DFT results

Task: estimate the one-shot HSE06 on r2SCAN+rVV10 orbitals and geometries result for a T-phase (P42/nmc) ZrO₂ (110) film with 2 layers of metal ions and vacuum on both sides (3.6 × 3.6 × 5.2 Å cell setting, bare surfaces, lateral lattice parameters relaxed, areas from the unrelaxed slab) (remark: not checked against measurements).
Answer: parent bulk phase energy with the monoclinic (P21/c) bulk set to zero 96.6 meV per cation

Task: estimate the HSE06 on r2SCAN+rVV10 geometries result for a substrate-free HfO₂ film with a thickness of 2 cation layers, cut parallel to the (111) plane of the polar Pca21 crystal (c-axis polarization, substitution of 2 F for one O on both sides of the slab (4 per side, cell area 45 Å²)) (remark: not checked against measurements).
Answer: parent bulk phase energy with the monoclinic (P21/c) bulk set to zero 72.4 meV per cation